Crystal & System & Theory & Remark & Segregation energy from a substitutional site in bulk Mo (negative if bound) [eV] \\
\hline
Nb at the Σ9 (114)[1-10] symmetric tilt grain boundary in bcc Mo & substituting for Mo 2.1 Å from the boundary plane, one solute atom per 0.84 nm² & DFT-r2SCAN & this method missed its lab check & 0.05 \\